DFT results

We ran HSE06 on tetragonal LuInOSe$_2$ (space group No. 129) and found that its lowest zone-centre optic mode frequency (negative when imaginary) is 21.04 cm⁻¹.

We ran PBEsol+DMFT on trigonal TaCrSiC$_3$ (space group No. 156) and found that its calculated electronic band gap is 0.0 eV.

When trigonal CsNaCrCl$_6$ (space group No. 149) is calculated with MVS, the magnetization M is 0.2 Bohr magnetons per atom.

We ran r²SCAN on Ta2Nb2Co4Si3Ge (space group I-42m) and found that its formation enthalpy is -0.6 eV atom⁻¹.